First-principles data

crystal  space group  system  method  remark  result  experiment
Pt3CuGe6  #166  lattice fixed to that of Pt3CuSi6  DFT (PBEsol)  -  D(E) averaged from about 0.2 eV below to about 0.2 eV above E_F 0.286 states/eV per atom  -
BaSrPb2S4  #10  lattice fixed to that of BaSrPb2Se4  r2SCAN meta-GGA  -  average nearest-neighbour interatomic distance 3.141 Å; average nearest-neighbor distance at the 6-coordinate S site 3.167 Å  -
BaLaNS  Pca21  -  DFT (PBEsol)  -  formation energy from the elements -1.66 eV per atom  -
Ti5Rh4Pt  #123  -  DFT (PBEsol)  -  minimum optical phonon frequency ω_min at the Γ point (imaginary modes negative) 43.53 cm⁻¹  -
NiTa2Se6  C2/m  at 2 GPa  HISS  -  D(E) averaged from about 0.2 eV below to about 0.2 eV above E_F 0.130 states/eV per atom  -
C10H6S2  #2  -  rVV10  without LO-TO splitting  highest phonon wavenumber at q = 0 (without LO–TO splitting) 3164 cm⁻¹  -
LiAg2Cl3  #63  -  HSE06 hybrid DFT  doubtful: it includes the strain energy of another functional's geometry  energy relative to the I4/mmm ordering -5.379 meV per atom  -
Zn2CrO4  #15  -  N12  -  largest local magnetic moment (spin contribution) 1.724 Bohr magnetons  -
CBrN  #107  -  HSE06+BSE  -  binding energy of the first direct exciton 2.776 eV; optical gap (lowest bright exciton) 3.881 eV; RI at 589 nm (incl. excitons) 1.752  -
TaSe2  #42  +2% biaxial strain in (010), no Poisson relaxation  optB88-vdW  -  D(E) averaged from about 0.2 eV below to about 0.2 eV above E_F 0.892 states/eV per atom; average v_F 2.351 10⁵ m/s; strain energy E_s 11.55 meV per atom; mean in-plane stress σ_∥ (positive = tensile) 3.771 GPa  -
LuCoGaO4  #8  pressurized to 6 GPa  CHGNet 0.3.0 (machine-learned potential)  -  atomic volume 11.7 Å3/atom  -
BaZnInGa2  #44  -  r2SCAN meta-GGA  -  atomic volume 23.8 Å3/atom  -
Ru4NiAl5  #12  -  r2SCAN meta-GGA  -  D(E) averaged from about 0.2 eV below to about 0.2 eV above E_F 0.434 states/eV per atom; modulus of rigidity (Hill average) 121.3 GPa; Young's modulus (Voigt–Reuss–Hill average) 305.5 GPa; Poisson's ratio from the Hill-averaged bulk and shear moduli 0.259; polycrystalline longitudinal elastic wave velocity v_l 6.980 km/s; S-wave velocity of the polycrystalline material 3.981 km/s  -
Ca2CoPt3  R-3m  -  PBEsol+SOC  not the ground state  magnetization M 0.28 μB/atom  -
PbSiO3  Pmmn  -  HSE06 hybrid DFT  -  computed lowest direct bandgap 4.771 eV; directional harmonic mean hole mass ⟨1/m_h*⟩⁻¹ 1.065 m_e; median photon energy of the optical transitions 8.894 eV  -
C5H12N2S  #14  pressurized to 0.5 GPa  HSE06+D3(BJ)  doubtful: the cell isn't fully relaxed; without LO-TO splitting  highest phonon wavenumber at q = 0 (without LO–TO splitting) 3412 cm⁻¹  -
MnGaGe  #129  biaxially strained by +1.2% in the (001) plane  PBEsol+DMFT  -  largest long-lived d-shell local moment in the paramagnetic state 1.832 Bohr magnetons; maximum short-time (τ = 0) d-shell moment 2.535 Bohr magnetons  -
TaPt2Ni  I4/mmm  -  MACE-MPA-0 (machine-learned potential)  -  minimum optical phonon frequency ω_min at the Γ point (imaginary modes negative) 106.7 cm⁻¹  -
HfTaRu2O8  #12  -  r2SCAN meta-GGA  -  D_calc 8.351 g/cc; average nearest-neighbour interatomic distance 2.004 Å; lattice constant a 9.307 Å; unit-cell parameter b 6.340 Å; lattice constant c 4.648 Å; lattice parameter β (conventional cell) 90.20 deg  -
SrCaGeO4  Cmcm  -  mBJ  -  m_e* 0.49 m_e  -
Y3MnFeSb3O14  R-3m  -  DFT (PBEsol)  -  computed E_gap 0.00 eV  -
ZrTiSe2H2Br2  R3m  -0.75% biaxial strain in the (0001) plane  PET-OMat-S+D3(BJ) (machine-learned potential)  -  strain energy E_s 1.238 meV per atom; mean in-plane stress σ_∥ (positive = tensile) -1.533 GPa  -
CuV2O6  P-1  -2.4% biaxial strain in the (001) plane, other dimensions held  rMS-RPBEl  -  computed E_gap 1.27 eV  -
WPt5  #123  -  DFT (PBEsol)  -  atomic volume 15.1 Å3/atom  -
Sc2O3  #12  -  MACE-MPA-0+D3(BJ) (machine-learned potential)  -  formation energy from the elements -3.71 eV per atom  Sc2O3 (Ia-3): formation enthalpy -1910.6 kJ/mol
NbAs2  #12  biaxially strained by -1% in the (100) plane  r2SCAN meta-GGA  -  strain energy E_s 3.248 meV per atom; mean in-plane stress σ_∥ (positive = tensile) -2.760 GPa  -
PdAuAl2  #12  -  DFT (PBEsol)  -  D(E) averaged from about 0.4 eV below to about 0.4 eV above E_F 0.327 states/eV per atom; ΔE relative to P-3m1 -98.63 meV per atom  -
Ba3NiRu2Ir3As6  #22  biaxially strained by +2.4% in the (100) plane  HSE06 hybrid DFT  -  computed E_gap 0.00 eV  -
6H-SiC  #186  sheared by +2.25% between the [1-100] and [11-20] axes  DFT (PBEsol)  -  m_e* 0.46 m_e  unstrained SiC (6H, P63mc): electron mass 0.61 m_e
FeAsO4  #5  lattice fixed to that of FePO4  DFT (PBEsol)  -  magnetization M 0.00 μB/atom  -
C3H7NO2Se  #19  lattice fixed to that of C3H7NO2S  HSE12s  -  computed lowest direct bandgap 5.632 eV  -
VPtTe4  P2/m  -  r²SCAN+D3(BJ)  -  D(E) averaged from about 0.2 eV below to about 0.2 eV above E_F 0.442 states/eV per atom; spin polarisation in the vicinity of the Fermi level 22.17 %; largest local magnetic moment (spin contribution) 1.900 Bohr magnetons  -